Computed values

crystal	symmetry	method	remark	ΔH_mix relative to ZrN (Fm-3m) and ZrC (Fm-3m) [meV per atom]
tetragonal CNZr2	No. 123	rSCAN	doubtful: it includes the strain energy of another functional's geometry	-54.17